DFT results

a single tungsten adatom on tungsten (110) with platinum on a quarter of the top-layer lattice sites was studied in transition-state theory on r²SCAN+rVV10 (remark: not checked against measurements; the added element's arrangement is assumed; the prefactor is assumed, and may be tenfold off), where its rate per path of exchange with a surface atom (25 °C) equals 2.8e-08 s⁻¹, its rate per path of exchange with a surface atom (100 °C) equals 0.00028 s⁻¹, its rate per path of exchange with a surface atom (250 °C) equals 10 s⁻¹ and its rate per path of exchange with a surface atom (400 °C) equals 3500 s⁻¹.
The reaction C4H12NOSi* + H2O → C4H13NOSi + OH* at a full inhibitor layer of bis(dimethylamino)dimethylsilane (bound by SiMe2(NMe2)2 + H* → SiC4H12N* + C2H7N; 2.0 per nm²) on a-TiO2 (4.1 OH/nm²) (1.46 nm² cell, gas at 10 Pa) was studied in transition-state theory on r²SCAN+rVV10 (remark: this method missed its lab check on layers' densities and losses; one patch of a glass that a learned potential made), where its Arrhenius activation energy of desorption of the gaseous product (250 °C) equals 1.51 eV, its log10 of the prefactor of desorption of the gaseous product in s⁻¹ (250 °C) equals 20.5 and its log10 of the rate constant of desorption of the gaseous product in s⁻¹ (250 °C) equals 6.0.
the gas-phase dissociation Hmmp⁺ → (CH3)2COH⁺ + CH2OMe (parent molecule: 1-methoxy-2-methyl-2-propanol) was studied in ωB97M-V//ωB97X-D3(BJ) (remark: not checked against measurements), where its dissociation energy at 0 K equals 0.84 eV.
Within r²SCAN+rVV10//rev-vdW-DF2, the reaction HF* + O* → OH* + F* on Ir(211) (remark: the same calculation in rev-vdW-DF2 missed its lab check) is found to have an activation barrier from the separately adsorbed reactants of 0.01 eV.
Within HSE06 + Boltzmann transport with a constant relaxation time, Pd7Se2 in P21/c (r2SCAN structure, axes b < a < c) (remark: the same calculation in r2SCAN missed its lab check on Hall coefficients for a constant mean free path; the mean Hall coefficient's sign depends on the scattering that is assumed) is found to have an ordinary weak-field Hall coefficient at 295 K (negative if electron-like) (averaged over directions) of 0.642 ×10⁻¹⁰ m³/C.
The reaction O-[C3H9Si]* + RuCp2 → O-Ru(C5H5)* + [C3H9Si]C5H5 (RuCp2 = bis(cyclopentadienyl)ruthenium) at a full inhibitor layer of (dimethylamino)trimethylsilane (bound by SiMe3(NMe2) + H* → SiC3H9* + C2H7N; 2.8 per nm²) on a-SiO2 (4.1 OH/nm²) (1.45 nm² cell, gas at 10 Pa) was studied in transition-state theory on HSE06-D3(BJ)//r²SCAN+rVV10 (remark: not checked against measurements; a higher saddle may lie on the way; one patch of a glass that a learned potential made; the slab has a lower form; with estimated vibrations), where its log10 of the rate constant of the reaction from the adsorbed state in s⁻¹ (250 °C) equals -30.1.
Cl–Si bond cleavage in SiCl* to form Cl* and Si* on Ni-terminated δ-Ni2Si(100) (axis convention b < a < c) was studied in r²SCAN+rVV10//rev-vdW-DF2 (remark: not checked against measurements; the surface itself rearranges), where its reaction energy (each species adsorbed separately) equals -0.26 eV.
The chromium interstitial (Cr(i)) in zinc blende Ge0.5Si0.5 in F-43m was studied in r²SCAN with HSE06 band edges (remark: a lower state may be missing), where its zero phonon line (hole capture at charge 0) equals 0.93 eV.
Within optB88-vdW//rev-vdW-DF2, the reaction MoH(EtCp)2* → MoH(EtCp)* + (EtCp)* on Mo(110) (remark: this method puts whole depositions too far uphill) is found to have a reaction energy (each species adsorbed separately) of -0.19 eV.
the gas-phase dissociative ionization e⁻ + AlMe(SiH3) → Al(SiH3)⁺ + CH3 + 2 e⁻ was studied in CCSD(T)//ωB97X-D3(BJ) (remark: not checked against measurements), where its thermochemical threshold energy at 0 K equals 9.47 eV.
CuInP2S6-type monolayer CuInP2S6 (at -4% biaxial strain, relaxed from a polar start, dipole pointing up) was studied in LDA (remark: the same calculation in r2SCAN+rVV10 missed its lab check), where its height of the mobile cation above the layer's middle equals 1.382 Å.
Within a collision-limit estimate on r²SCAN-D4//PBE0-D3(BJ), the gas-phase reaction InH3(PMe3) → InH3 + PMe3 (remark: not checked against measurements) is found to have a log10 of an upper bound on the high-pressure rate constant in s⁻¹ (200 °C) of 6.8, a log10 of an upper bound on the high-pressure rate constant in s⁻¹ (300 °C) of 8.5 and a log10 of an upper bound on the high-pressure rate constant in s⁻¹ (400 °C) of 9.8.
In6 cluster adsorbed on monolayer WSe2 (unreacted with the surface) was studied in PBEsol (remark: the same calculation in r2SCAN+rVV10 missed its lab check), where its energy of the heaped or upright form less the flat-lying form equals -0.37 eV.
Within B3LYP-D4/C-PCM with no outer waters, [Ru(C3H4N2)(OH)(H2O)4]²⁺ in aqueous solution (octahedral, doublet, ligand bound by 1 ring N, protonated at ring N; ligand, in any protonation state: pyrazole) is found to have a O-H bond length of the most positive H of 0.974 Å, a zero-point energy of 500.1 kJ/mol and a coordination number of Ru of 6.
the aqueous conversion of [Ga(C2H8N2)(OH)(H2O)3]²⁺ (octahedral, singlet, ligand bound by 2 amine N) to [Ga(C2H9N2)(OH)2(H2O)2]²⁺ (trigonal bipyramidal, singlet, ligand bound by 1 amine N, protonated at amine N) (balanced by liquid water; ligand, in any protonation state: ethylenediamine) was studied in LC-ωPBE-D3(BJ)/SMD//B3LYP-D4 with no outer waters (remark: not checked against measurements), where its standard Gibbs energy change at 25 °C equals 10.6 kJ/mol.
COH* → CO* + H* on Al/Ir-terminated IrAl(110) was studied in optB88-vdW//rev-vdW-DF2 (remark: not checked against measurements), where its reaction energy (each species adsorbed separately) equals -1.57 eV.
Within rev-vdW-DF2, diffusion of subsurface H toward the Al/Rh-terminated RhAl(110) surface (1.3 H atoms/nm², from its most stable site 2.15 to 4.3 Å deep to that up to 2.15 Å deep) (remark: not checked against measurements) is found to have an overall barrier (without zero-point energy) of 0.22 eV, a zero-point correction to the barrier of -0.03 eV and a rate prefactor (300 °C) of 8.5e+12 s⁻¹.
Within RPBE//r²SCAN+rVV10, the reaction O-H* + Hf(NMe2)4 → O-Hf(NMe2)3* + HNMe2 (first ligand exchange) on a-InGaZnO4 with 6.9 OH/nm² (1.16 nm² cell) (remark: not checked against measurements; a more strongly bound state lies off this path; one patch of a glass that a learned potential made) is found to have an adsorption energy before reaction (negative if bound) of 1.48 eV.
Within optB88-vdW//rev-vdW-DF2, the reaction AlH* → Al* + H* on Al-terminated γ-TiAl(110) (remark: the same calculation in rev-vdW-DF2 missed its lab check) is found to have an activation barrier from the adsorbed reactant of 1.01 eV.
A C atom (bonded to 3 H and C; C-C 1.52 Å; one of 3 alike) of intact adsorbed W(NtBu)2(NMe2)2 on bare α-Al2O3 (0001) substrate (coverage 0.73 per nm²) was studied in r²SCAN+rVV10, where its shortest bond length C-H equals 1.08 Å, its longest bond length C-H equals 1.09 Å and its height above the adsorbate-free surface's top heavy atom equals 4.4 Å.
the PtSi(011) surface reaction SiH2OC(CH3)(CHC(CH3)(O)) → SiHOC(CH3)(CHC(CH3)(O)) + H (all species adsorbed, Si termination, axes b < a < c) was studied in harmonic transition-state theory on rev-vdW-DF2 (remark: this method missed its lab check on barriers; an earlier saddle may be higher; no saddle was found on the path), where its log10 of the forward rate constant in s⁻¹ (200 °C) equals 13.0, its log10 of the forward rate constant in s⁻¹ (300 °C) equals 13.1, its log10 of the forward rate constant in s⁻¹ (400 °C) equals 13.1 and its log10 of the backward rate constant in s⁻¹ (300 °C, per site at unit coverages) equals 8.6.
an O vacancy whose neighbors include 2 N in place of 2 O, near the interface of a-Al2O3 on a-In3GaZn2O8 (0.4 Å into the amorphous Al2O3 from interface 1) was studied in TASK (remark: one site in one model; the glass itself may hold the carrier; the same calculation in HSE06 missed its lab check), where its transition level above valence band of amorphous In3GaZn2O8 (+1/0) equals 0.93 eV.
Within detailed balance with unit sticking on rev-vdW-DF2, CH3C(O)CHCCH2 adsorbed on the Al/Sc termination of Al3Sc(111) (remark: this method missed its lab check on binding energies) is found to have a log10 of the desorption rate constant in s⁻¹ (200 °C) of -14.8, a log10 of the desorption rate constant in s⁻¹ (300 °C) of -8.8 and a log10 of the desorption rate constant in s⁻¹ (400 °C) of -4.7.
the gas-phase reaction BH2(nPr) → BH + C3H8 was studied in r²SCAN-D4//PBE0-D3(BJ) (remark: not checked against measurements; the program warned about an electronic state), where its reaction enthalpy at 298 K equals 374.0 kJ/mol.